First-principles data

Crystal, Space group, Case, Theory, Remark, Result, lab value
Al6Co2RhRu3, Cmmm, -, PBEsol, -, mean atomic volume 12.7 Å^3/atom, -
Hf2WTiO8, C2/m, +1.6% biaxial strain in the (010) plane, PET-MAD-S 1.6 (machine-learned potential), -, strain energy Es 5.416 meV per atom; average of the two in-plane principal stresses (tension taken as positive) 4.814 GPa, -
ZrSrO3, Imma, -2.4% biaxial strain in the (001) plane, PET-OMat-S+D3(BJ) (machine-learned potential), -, strain energy Es 14.37 meV per atom; average of the two in-plane principal stresses (tension taken as positive) -7.119 GPa, -
ReTiTe4, P-6m2, at 0.5 GPa, PBEsol, -, average DOS within approximately ±0.2 eV of the Fermi level 0.715 states/eV per atom; spin polarization near the Fermi level 1.81 %; largest local magnetic moment (spin contribution) 0.194 μB, -
white tin (Sn), -, +2% biaxial strain in the (001) plane, PBE, -, cell length a 6.050 Å; lattice parameter c 3.184 Å; density 6.765 g/cm³; avg. NN distance rNN 3.128 Å; smallest first-neighbour distance of tin 3.128 Å; longest Sn bond length in the first coordination shell 3.184 Å, "unstrained Sn (white tin (β, body-centred tetragonal), I41/amd): density = 7.3 g/cm³; unstrained Sn (white, tetragonal, I41/amd): a = 5.82, c = 3.17 Å"
BiSrNO2, I4/mcm, at 7.5 GPa, PBEsol, -, calculated bandgap 0.00 eV, -
MnS2, Pnma, -, PET-OMat-S (machine-learned potential), doubtful: it relaxed to a cell whose proportions differ from the given one's by over 8%, min. optical phonon freq. at Γ (imag. as negative) 62.80 cm-1, -
WAlGaO6, P-421m, -, PBE, -, directionally averaged hole effective mass (harmonic mean) 1.741 mₑ, -
Nb2LiNaO6, R3, +3.6% biaxial strain in the (0001) plane, HSE06@PBE, -, calculated bandgap 4.88 eV, -
Sn2Si4CGe5, P3m1, -, PBE, -, average DOS within approximately ±0.4 eV of the Fermi level 0.135 states/eV per atom, -
In2Mg3GeO8, Cm, -, HSE06@PBE, -, calculated direct band gap 3.568 eV, -
TiSi3O8, P-4m2, P-4m2 order, HSE06, -, calculated bandgap 6.03 eV, -